compound, space group, functional, result, expt.
GaGe2Si4As, C2/m, DFT (r2SCAN), density 3.89 g/cm³; energy above competing phases 94 meV/atom; cohesive energy 4.04 eV/atom, -
CaNi2O4, P2/c, DFT (r2SCAN), density 4.70 g/cm³; energy above competing phases 55 meV/atom; cohesive energy 4.92 eV/atom, -
ScSbS3, P21/m, DFT (r2SCAN), density 3.62 g/cm³; energy above competing phases 46 meV/atom; cohesive energy 4.27 eV/atom, -
CsTbO2, P6_3/mmc, r²SCAN+rVV10, density 7.31 g/cm³; energy above competing phases -64 meV/atom, -
CsGe8H, P2_1/m, DFT (r2SCAN), density 5.01 g/cm³; energy above competing phases 36 meV/atom; cohesive energy 3.45 eV/atom, -
ordered Ge0.8Si0.2Te, R3m, r²SCAN+rVV10, density 5.88 g/cm³; cohesive energy 3.36 eV/atom; states at Fermi level 0.068 per eV per atom, -
ordered SnTe0.2S0.8, Pnma, DFT (r2SCAN), density 5.12 g/cm³; energy above competing phases 19 meV/atom; cohesive energy 3.46 eV/atom, -
anti-Th3P4-type Pr4As3, -, r²SCAN+rVV10, density 7.04 g/cm³; energy above competing phases 33 meV/atom; states at Fermi level 0.96 per eV per atom, "density = 7.196 g/cm³ (anti-Th3P4 type, X-ray diffraction)"
ZnAs2Cl2, R-3m, rev-vdW-DF2, density 3.98 g/cm³; energy above competing phases 41 meV/atom, -
Ca2Te2O7, Fd-3m, DFT (r2SCAN), density 4.95 g/cm³; energy above competing phases 199 meV/atom; cohesive energy 4.45 eV/atom; states at Fermi level 0.21 per eV per atom, -
In4AsTe3, Pm-3m, DFT (r2SCAN), density 6.71 g/cm³; energy above competing phases 158 meV/atom; cohesive energy 2.71 eV/atom; states at Fermi level 0.31 per eV per atom, -
Mg6TiO8, Fm-3m, DFT (r2SCAN), density 3.57 g/cm³; energy above competing phases 32 meV/atom; cohesive energy 5.54 eV/atom, -
Mo2Re, P-3m1, r²SCAN+rVV10, density 13.74 g/cm³; energy above competing phases 44 meV/atom; cohesive energy 6.63 eV/atom; states at Fermi level 0.82 per eV per atom, -
WMoF6, R-3, r²SCAN+U+rVV10, density 6.01 g/cm³; energy above competing phases -1 meV/atom, -
KCaHS, R3m, DFT-PBEsol, density 2.00 g/cm³; energy above competing phases 123 meV/atom, -
Ir2MnSn, Fm-3m, DFT (r2SCAN), density 14.90 g/cm³; states at Fermi level 0.282 per eV per atom, -